Simulation summary

HSE06 gives the Bi_S defect in Cs₂NbSBr₅ (No. 107) (sublattice concentration 1/4) (remark: doubtful) a calculated widest DOS gap near the Fermi level EF of 1.269 eV, a calculated HOMO-LUMO gap of 1.269 eV, a net spin magnetic moment per cell of 1 Bohr magnetons and a maximum site-projected spin moment of 0.697 Bohr magnetons.
BEEF-vdW predicts that the Cd_In defect in In₂MnTeO₈ (No. 65) (sublattice concentration 1/4) has a ΔE_sub of 2.4 eV.
N12 gives Zn substituting for Co in Fe5Co (P-3m1) (25% Zn) a mean density of states in a window of roughly ±0.4 eV centred on EF of 1.498 states/eV per atom, a spin polarization ratio near the Fermi energy of -36.86 %, a net spin magnetic moment per cell of 53.23 Bohr magnetons and a maximum site-projected spin moment of 2.463 Bohr magnetons.
PBEsol predicts that SrRu2GeP (I4mm) has a mean density of states in a window of roughly ±0.4 eV centred on EF of 0.462 states/eV per atom, a VRH shear modulus G of 68.85 GPa, a polycrystalline Young's modulus (Hill) of 166.6 GPa, an elastic stiffness c11 of 226.5 GPa, an elastic stiffness c12 of 89.10 GPa and an elastic stiffness c13 of 53.98 GPa.
r2SCAN+SOC predicts that the Mo_Nb defect (site 1 of 2) in Hf₂Nb₃C₅ (No. 12) (sublattice concentration 1/9) (remark: doubtful: it includes the strain energy of another functional's geometry) has a ΔE_sub of 1.4 eV.
LDA predicts that ordered Ba₀.₅Sr₀.₅LiBiTe₃ (No. 6) (remark: doubtful: it includes the strain energy of another functional's geometry) has a formation energy referenced to the P21/m phases of BaLiBiTe₃ and SrLiBiTe₃ of 2.959 meV/atom.
PBEsol gives PtAuCuIn (100) (No. 119) (t_film = 6.0 Å) a surface energy of 1.4 J m-2.
SevenNet-0 (machine-learned potential) gives CoIn₅ (No. 140) a volume per atom of 22 Å³ per atom.
LAK gives the (010) surface of Ge6TeSe5 (Cm) (11.9 Å film) an E_vac − E_VBM of 5.1 eV.
r2SCAN predicts that Fe substituting for W in WO3 (P4/nmm) (12.5% Fe) has a net spin magnetic moment per cell of 4.001 Bohr magnetons and a maximum site-projected spin moment of 1.942 Bohr magnetons.
MVS predicts that the Pd_Ga× defect (site 1 of 3) in Ba₂Pt₃PdGa₄ (No. 21) (supercell size: 30 atoms) has a mean density of states in a window of roughly ±0.4 eV centred on EF of 0.487 states/eV per atom.
r2SCAN+D3(BJ) predicts that the V_Zn× defect (site 1 of 2) in BeHg₃Zn₂Te₆ (No. 8) (36-atom supercell, elemental reference states) has a defect formation energy of 2.0 eV.